- intermetallic Hf2AuNi (space group Amm2): SevenNet-0 (machine-learned potential) Hill shear modulus 20.22 GPa, E_VRH 57.88 GPa, νH 0.431, longitudinal sound speed in the polycrystalline material 3.457 km/s, transverse sound velocity vt of the polycrystalline aggregate 1.203 km/s, Debye temperature derived from elastic moduli 154.8 K
- indium gallium aluminum nitride (InGa2Al2N5) (space group I-4m2): PET-OMat-S (machine-learned potential) Hill shear modulus 94.15 GPa, E_VRH 237.2 GPa, C11 317.1 GPa, C12 46.91 GPa, C13 129.3 GPa, C33 233.1 GPa
- barium lead tin telluride (BaPb2SnTe4) (space group P2/m): DFT (PBEsol) Hill shear modulus 21.35 GPa, E_VRH 54.60 GPa, νH 0.279, longitudinal sound speed in the polycrystalline material 3.154 km/s, transverse sound velocity vt of the polycrystalline aggregate 1.747 km/s
- mercury zinc sulfide (Hg4ZnS5) (space group R3m): PET-MAD-S 1.6 (machine-learned potential) Hill shear modulus 15.49 GPa, E_VRH 42.63 GPa, C11 78.01 GPa, C12 44.92 GPa, C13 42.70 GPa, C33 101.0 GPa
- intermetallic Ca3Pd2Au (space group P4/mmm): MACE-MPA-0 (machine-learned potential) Hill shear modulus 21.95 GPa, E_VRH 57.83 GPa, C11 79.33 GPa, C12 41.34 GPa, C13 39.61 GPa, C33 75.41 GPa
- intermetallic MgScCuZn (space group F-43m): SevenNet-l3i5 (machine-learned potential) Hill shear modulus 29.35 GPa, E_VRH 78.58 GPa, C11 107.6 GPa, C12 67.82 GPa, C44 38.11 GPa, νH 0.339
- intermetallic TaNbCu3In3 (space group P4mm): PET-OMAD-S (machine-learned potential) Hill shear modulus 53.62 GPa, E_VRH 140.3 GPa, C11 192.2 GPa, C12 85.82 GPa, C13 92.19 GPa, C33 175.1 GPa
- K2VCl3F (space group Immm): PET-OMat-S (machine-learned potential) (remark: not the ground state) Hill shear modulus 14.53 GPa, E_VRH 37.04 GPa, νH 0.275, longitudinal sound speed in the polycrystalline material 4.382 km/s, transverse sound velocity vt of the polycrystalline aggregate 2.442 km/s, Debye temperature derived from elastic moduli 277.7 K